## β-Si3N4 (space group P63/m), P_Si-C_Si, most favourable atomic arrangement for each defect charge
HSE06 results
remark: not checked against measurements
relaxation volume for q = +1, EF at the VBM: -7.9 Å3
relaxation volume for q = +1, EF at the CBM: -5.7 Å3
rate of change of the formation energy with equibiaxial tensile strain in (001), charge +1, Fermi level at the top of the valence band: 36 meV/%
lowest slope of formation energy vs. tensile strain among defect orientations, uniaxial stress along [100], charge +1, Fermi level at the valence band maximum: -63 meV/%
formation energy change per unit tensile strain under [100] uniaxial stress, highest value over orientations, q = +1, EF at the valence band maximum: 111 meV/%

## intermetallic Al4Ca (space group I4/mmm), V_Al defect, Al(4d) site
r2SCAN results
remark: a host atom left its site as it relaxed
defect relaxation volume (180-site supercell): -24.9 Å3
vacancy-to-nearest-Al distance: 1.99 Å

## intermetallic Zr3Al (space group Pm-3m), N_i defect
r2SCAN results
defect relaxation volume (216-site supercell): 7.6 Å3
minimum interatomic distance between the defect atom and Zr: 2.23 Å

## intermetallic Al3Sc (space group Pm-3m), Ti_Sc defect
r2SCAN results
defect relaxation volume (216-site supercell): -7.1 Å3
minimum interatomic distance between the defect atom and Al: 2.85 Å
QTAIM charge of the Ti defect atom: 0.94 e